r²SCAN+rVV10 run on amorphous SiO2 with 4.1×10¹⁴ OH/cm², MoCl5 adsorbed on a full inhibitor layer of trimethoxy(phenyl)silane (bound by SiPh(OMe)3 + H* → SiC8H11O2* + CH4O; 2.1 per nm²), less one molecule per cell,, simulation cell cross-section 1.45 nm² (remark: not checked against measurements; one patch of a glass that a learned potential made; the reference layer relaxed to a lower form; the slab has a lower form) finished: adsorption energy for molecular (undissociated) adsorption, negative if favorable = -1.19 eV